First-principles data

Task: estimate the RPBE//rev-vdW-DF2 result for the elementary step H2O* → OH* + H* on O-covered Mo(110) with 15.2 preadsorbed O atoms per nm² (A = 1.12 nm²) (remark: the surface itself rearranges; the barrier may be too high, as the path starts above the reactants' lowest state; the layer rearranges into a higher form than its reference, and a lower one may exist).
Answer: transition-state energy relative to the adsorbed reactant 4.07 eV and reverse activation barrier from the separately adsorbed products 3.09 eV

Task: estimate the r2SCAN+rVV10//rev-vdW-DF2 result for the splitting of adsorbed SiCl2I into adsorbed SiCl2 and one iodine adatom on the silicon-terminated (210) face of TiSi (axis lengths b < c < a) (remark: the same calculation in rev-vdW-DF2 missed its lab check).
Answer: transition-state energy relative to the adsorbed reactant 0.07 eV

Task: estimate the rev-vdW-DF2 result for Co(PF3)4(ads) → Co(PF3)3(ads) + PF3(ads) on mixed-terminated (Al/Co) CoAl(110) (remark: this method missed its lab check).
Answer: transition-state energy relative to the adsorbed reactant 0.31 eV

Task: estimate the r2SCAN+rVV10//rev-vdW-DF2 result for the loss of one H atom from adsorbed CH3C(C)CHC to the Ru(0001) surface, leaving CH2C(C)CHC* and H* (remark: the same calculation in rev-vdW-DF2 missed its lab check).
Answer: transition-state energy relative to the adsorbed reactant 0.72 eV

Task: estimate the optB88-vdW//rev-vdW-DF2 result for dissociation of adsorbed CNH2 into adsorbed CNH and an adsorbed H atom on Si-terminated IrSi(011) (axes b < a < c) (remark: the same calculation in rev-vdW-DF2 missed its lab check).
Answer: transition-state energy relative to the adsorbed reactant 1.24 eV

Q: What does r2SCAN+rVV10//rev-vdW-DF2 give for CHCHC(ads) → CHC(ads) + CH(ads) on O-covered Rh(111), initial O coverage 7.9 atoms nm⁻² (A = 1.01 nm²) (remark: the same calculation in rev-vdW-DF2 missed its lab check on clean surfaces' barriers; the layer rearranges into a higher form than its reference, and a lower one may exist; the search may have missed a lower arrangement of the layer; the slab's lower magnetic state isn't used)?
A: The transition-state energy relative to the adsorbed reactant is 1.53 eV, the reverse activation barrier from the separately adsorbed products is 1.16 eV and the coverage-induced shift of the transition-state energy from its clean-surface value, both relative to the gas phase is 2.02 eV.

Q: What does r2SCAN+rVV10//rev-vdW-DF2 give for CH3CCH2* → CH2CCH2* + H* on the N-terminated ε-TaN(10-11) surface (remark: the same calculation in rev-vdW-DF2 missed its lab check)?
A: The transition-state energy relative to the adsorbed reactant is 0.39 eV.

Task: estimate the r2SCAN+rVV10//rev-vdW-DF2 result for the reaction cyclo[CH2CHCHCHCHCH]* → C6H6* + H* on Si-terminated C49-TiSi2(021) (axes a < c < b) (remark: the same calculation in rev-vdW-DF2 missed its lab check; the surface itself rearranges).
Answer: transition-state energy relative to the adsorbed reactant 1.17 eV

Q: What does r2SCAN+rVV10//rev-vdW-DF2 give for the dissociation of adsorbed OSiO into adsorbed SiO and O on the Al/Ni-terminated NiAl(110) surface (remark: the same calculation in rev-vdW-DF2 missed its lab check)?
A: The transition-state energy relative to the adsorbed reactant is 0.99 eV.

Task: estimate the rev-vdW-DF2 result for the reaction CO* → C* + O* on Ru/Si-terminated CsCl-type RuSi(110) (remark: this method missed its lab check; a much lower path may exist).
Answer: transition-state energy relative to the adsorbed reactant 2.82 eV and ETS − E(gas-phase reactant) 1.05 eV

Q: What does rev-vdW-DF2 give for SiH2F(ads) → SiHF(ads) + H(ads) on Si-terminated NbSi2(10-12) (remark: this method missed its lab check; further bonds break past the saddle)?
A: The transition-state energy relative to the adsorbed reactant is 0.11 eV.

Task: estimate the rev-vdW-DF2 result for the loss of one H atom from adsorbed IrH(CO) to the Ir(111) surface, leaving Ir(CO)* and H* (remark: this method missed its lab check).
Answer: transition-state energy relative to the adsorbed reactant 0.30 eV

Q: What does r2SCAN+rVV10//rev-vdW-DF2 give for the reaction Al(C2H5)(Cp)* → Al(Cp)* + C2H5* on Al-terminated Al3Ti(110) (remark: the same calculation in rev-vdW-DF2 missed its lab check; the saddle has no imaginary mode on a rigid slab)?
A: The transition-state energy relative to the adsorbed reactant is 0.04 eV.

Task: estimate the RPBE//rev-vdW-DF2 result for the surface reaction Ta(CH3C(CH2)CH3)Cl4(ads) → TaCl4(ads) + CH3C(CH2)CH3(ads) on Al-terminated Al3Ta(110).
Answer: transition-state energy relative to the adsorbed reactant 0.49 eV

Q: What does optB88-vdW//rev-vdW-DF2 give for TiNBr* decomposition to TiBr* + N* on the mixed N–Ti termination of TiN(100) (remark: the same calculation in rev-vdW-DF2 missed its lab check; the saddle has no imaginary mode on a rigid slab)?
A: The transition-state energy relative to the adsorbed reactant is 3.19 eV.

Task: estimate the r2SCAN+rVV10//rev-vdW-DF2 result for the dissociation of adsorbed CH3CC into adsorbed CH2CC and H on the Ni/Si-terminated NiSi(111) surface (remark: the same calculation in rev-vdW-DF2 missed its lab check).
Answer: transition-state energy relative to the adsorbed reactant 0.65 eV

Task: estimate the optB88-vdW//rev-vdW-DF2 result for the surface reaction N(CH3)2(a) → CH3N(a) + CH3(a) over Al-terminated TiAl(110) (γ phase) (remark: the same calculation in rev-vdW-DF2 missed its lab check).
Answer: transition-state energy relative to the adsorbed reactant 1.84 eV

Task: estimate the rev-vdW-DF2 result for the elementary step SiH3SiH* + * → SiH3* + SiH* on Si-terminated Mo3Si(110) (remark: this method missed its lab check; an adsorbate has partly split).
Answer: transition-state energy relative to the adsorbed reactant 0.44 eV

Task: estimate the rev-vdW-DF2 result for SiH3Br_ads → SiH2Br_ads + H_ads on silicon-terminated tetragonal WSi2(112) (remark: this method missed its lab check).
Answer: transition-state energy relative to the adsorbed reactant 0.44 eV and ETS − E(gas-phase reactant) 0.04 eV

Task: estimate the r2SCAN+rVV10//rev-vdW-DF2 result for CH2C(CH)CH2(ads) → CH2C(C)CH2(ads) + H(ads) on Al-terminated RuAl(100) (remark: the same calculation in rev-vdW-DF2 missed its lab check; the barrier may be too low, as DFT didn't follow the whole path).
Answer: transition-state energy relative to the adsorbed reactant 1.29 eV

Task: estimate the optB88-vdW//rev-vdW-DF2 result for the surface step SiClOC(CH3)(CHC(CH3)(O))* → SiOC(CH3)(CHC(CH3)(O))* + Cl* on the Co/Si-terminated CoSi(100) surface (remark: the same calculation in rev-vdW-DF2 missed its lab check; a lower path, on which other bonds change too, may exist).
Answer: transition-state energy relative to the adsorbed reactant 0.61 eV

Q: What does r2SCAN+rVV10//rev-vdW-DF2 give for the reaction Hacac* → acac* + H* on Pt(111) (Hacac: acetylacetone (enol), acac: acetylacetonate) (remark: the same calculation in rev-vdW-DF2 missed its lab check)?
A: The transition-state energy relative to the adsorbed reactant is 0.73 eV and the ETS − E(gas-phase reactant) is -0.94 eV.

Q: What does r2SCAN+rVV10//rev-vdW-DF2 give for the decomposition of adsorbed SiClCH3 to adsorbed SiCH3 and adsorbed Cl on the silicon-terminated (10-11) face of hexagonal MoSi2 (remark: the same calculation in rev-vdW-DF2 missed its lab check; the saddle has no imaginary mode on a rigid slab; the surface itself rearranges)?
A: The transition-state energy relative to the adsorbed reactant is 0.14 eV.

Q: What does optB88-vdW//rev-vdW-DF2 give for the loss of one H atom from adsorbed CH2CHCH2O to the Co(0001) surface, leaving CHCHCH2O* and H* (remark: the same calculation in rev-vdW-DF2 missed its lab check)?
A: The transition-state energy relative to the adsorbed reactant is 0.63 eV.

Task: estimate the r2SCAN+rVV10//rev-vdW-DF2 result for the reaction Si3H8* → SiH3SiHSiH3* + H* on Si-terminated PtSi(011) (axes b < a < c) (remark: the same calculation in rev-vdW-DF2 missed its lab check).
Answer: transition-state energy relative to the adsorbed reactant 0.09 eV and ETS − E(gas-phase reactant) -0.43 eV

Task: estimate the r2SCAN+rVV10//rev-vdW-DF2 result for the reaction AlH2(Cp)* → AlH(Cp)* + H* on Al/Ir-terminated IrAl(110) (remark: the same calculation in rev-vdW-DF2 missed its lab check; a bond is so stretched that an adsorbate may be little more than its pieces; the saddle has no imaginary mode on a rigid slab).
Answer: transition-state energy relative to the adsorbed reactant 0.26 eV

Q: What does optB88-vdW//rev-vdW-DF2 give for the loss of one Cl atom from adsorbed Al(CH3)Cl to the W(110) surface, leaving Al(CH3)* and Cl* (remark: the same calculation in rev-vdW-DF2 missed its lab check; a bond is so stretched that an adsorbate may be little more than its pieces)?
A: The transition-state energy relative to the adsorbed reactant is 0.01 eV.

Q: What does RPBE//rev-vdW-DF2 give for the reaction TaCp(CO)* → Ta(Cp)* + CO* on Si-terminated TaSi2(10-12) (remark: the surface itself rearranges)?
A: The transition-state energy relative to the adsorbed reactant is 0.03 eV.

Q: What does optB88-vdW//rev-vdW-DF2 give for the reaction AlCpI2* → AlCpI* + I* on Al/Sc-terminated Al3Sc(111) (remark: the same calculation in rev-vdW-DF2 missed its lab check)?
A: The transition-state energy relative to the adsorbed reactant is 0.09 eV and the ETS − E(gas-phase reactant) is -2.44 eV.

Q: What does rev-vdW-DF2 give for the reaction CH3C(CH2)NCCH2* → CH3C(CH)NCCH2* + H* on Si-terminated CoSi2(111) (remark: this method missed its lab check)?
A: The transition-state energy relative to the adsorbed reactant is 0.43 eV and the ETS − E(gas-phase reactant) is -1.92 eV.

Task: estimate the optB88-vdW//rev-vdW-DF2 result for CH3NCH2_ad → CH2NCH2_ad + H_ad on δ-Ni2Si (100) (Ni-terminated, axes b < a < c) (remark: the same calculation in rev-vdW-DF2 missed its lab check).
Answer: transition-state energy relative to the adsorbed reactant 0.79 eV and ETS − E(gas-phase reactant) -0.73 eV

Task: estimate the r2SCAN+rVV10//rev-vdW-DF2 result for SiCl3I(ads) → SiCl3(ads) + I(ads) on Si-terminated RhSi(011) (MnP type, axes b < a < c) (remark: the same calculation in rev-vdW-DF2 missed its lab check; only an estimate, as no saddle converged).
Answer: transition-state energy relative to the adsorbed reactant 0.38 eV and ETS − E(gas-phase reactant) -0.33 eV